Computed values

r2SCAN+D3(BJ)-ATM predicts that Ga2NAs [R3m, No. 160] has a near-Fermi-level density of states (DOS, window half-width ≈ 0.2 eV) of 0.123 states/eV per atom.

PBE predicts that cubic Laves phase YRh2 has a near-Fermi-level density of states (DOS, window half-width ≈ 0.2 eV) of 0.557 states/eV per atom.